LaCo2Zn5 (010) (space group Immm, #71), 7.2 Å thick film; HSE12s; work function: 3.88 eV
W2RuNi2Si4 (space group P3m1), (11-20) surface, 3.9 Å film; r2SCAN; work function: 4.67 eV